Calculated properties

harmonic transition-state theory on optB88-vdW//rev-vdW-DF2 predicts that bond cleavage in CH₃CH₂I* yielding CH₃CHI* and H* on the (110) facet of Mo after preadsorption of 2.3 C5H4Et per nm² (1.75 nm² surface supercell) (remark: the same calculation in rev-vdW-DF2 missed its lab check on clean surfaces' barriers; any barrier to entering the layer is left out; may be too fast, as any rise to the separated fragments isn't counted; a reactant or product has no intact minimum; further bonds break past the saddle) has a log10 of the reactive sticking probability at 300 °C, assuming no blocking by the layer of -6.0.
r2SCAN gives the (Zr_Sc–N_O) defect complex in cubic scandium oxide (lowest-energy configuration for each charge state) (remark: the supercell may bias an open shell's anisotropy; not checked against measurements) a minimum eigenvalue of the elastic dipole tensor P(q = +1), electron chemical potential at the VBM (positive for a defect that expands the host) of 3.6 eV, a middle principal elastic dipole moment at charge +1, Fermi level at VBM (sign convention: positive expands the crystal) of 4.7 eV and a largest elastic dipole eigenvalue at charge +1, Fermi energy at the valence-band maximum (positive if the lattice expands) of 6.3 eV.